Cu Σ9(221) grain boundary | r2SCAN (VASP, on a learned potential's structure, coarse mesh) | grain boundary energy per unit area 0.867 J/m^2